BaSrMgB2O6 (Cm) was studied in PBEsol, where its G_Hill equals 43.46 GPa, its modulus of elasticity (Hill average) equals 113.2 GPa, its VRH Poisson's ratio equals 0.303, its longitudinal acoustic velocity (polycrystalline average) equals 5.723 km/s and its transverse elastic wave velocity in the polycrystal equals 3.043 km/s. Mo4RhPt3 (Amm2) was studied in vdW-DF-cx (remark: doubtful: it includes the strain energy of another functional's geometry), where its ΔHf equals -0.33 eV atom⁻¹. Al2InAs2Sb (Pm) was studied in mBJ, where its calculated energy band gap equals 0.83 eV. LiBeAs (P63mc) was studied in r2SCAN, where its calculated energy band gap equals 1.76 eV. Pd3LiNaO4 (Imm2) was studied in r2SCAN (remark: doubtful), where its average electron effective mass equals 1.39 m₀. Pd5TiSi4 (P4/mmm) (at the lattice parameters of TiRu5Si4) was studied in PBEsol, where its total magnetic moment per atom equals 0.04 μB per atom. Sn2Ge3Si3 (Amm2) was studied in PBEsol, where its cell volume per atom equals 24.4 Å³ per atom. Co2Y2SiGe (Imma) was studied in HSE06, where its cell volume per atom equals 17.7 Å³ per atom. TaTi2YO8 (I-4m2) was studied in MACE-MPA-0 (machine-learned potential), where its cell volume per atom equals 12.7 Å³ per atom. Within TM, Hf2In2O7 (C2/m) (remark: doubtful: it includes the strain energy of another functional's geometry) is found to have a ΔHf of -2.57 eV atom⁻¹. Al2GaInN3As (Pm) was studied in PET-MAD-S 1.6 (machine-learned potential), where its maximum phonon frequency at Γ (simulation cell) equals 605.7 1/cm and its ΔE_mix vs. Pm Ga2Al2N3As and Pm In2Al2N3As equals 47.43 meV atom⁻¹. 2H-MoTe2 (P63/mmc) was studied in HSE06, where its calculated energy band gap equals 1.21 eV. In experiments on it, the band gap is 1.0 eV (2H). Within r²SCAN+D3(BJ), As4Se5 (P21/m) (at 6 GPa) (remark: without LO-TO splitting) is found to have a top zone-centre optical mode of 269 1/cm. Within r²SCAN+rVV10, Ge3O4 (P21/c) is found to have a lowest q = 0 optical phonon frequency ν_opt (minus sign if imaginary) of 107.5 1/cm. NbW2B2 (P4/mbm) was studied in r2SCAN, where its ab-plane electron-phonon resistivity at 300 K equals 25.59 μΩ cm, its phonon-limited resistivity along the c axis at 300 K equals 42.27 μΩ cm, its dimensionless electron–phonon coupling λel-ph equals 0.799 and its electronic MFP λe (T = 300 K) equals 3.867 nm. CaIn3 (Fm-3m) was studied in LDA, where its calculated energy band gap equals 0.00 eV.